Task: estimate the HSE result for the (1 0 0) surface of Na₂TlPS₄ (#121) (14.1 Å film).
Answer: calculated energy gap 3.33 eV

Q: What does HSE give for the (110) surface of InGaAsSb (P2221) (17.3 Å film)?
A: The calculated minimum direct band gap is 0.950 eV.